Crystal; System; Theory; Shortest Zn–Cu interatomic distance involving the solute [Å]; Shortest Zn–Al interatomic distance involving the solute [Å]; QTAIM charge of the Zn solute [e]; Volume of the Voronoi polyhedron around the Zn solute [Å^3]
Zn substituting for Cu at the Σ5 (310)[001] symmetric tilt grain boundary in θ-CuAl2; most stable site, one solute atom per 0.91 nm²; r²SCAN; 2.33; 2.48; -1.29; 13.4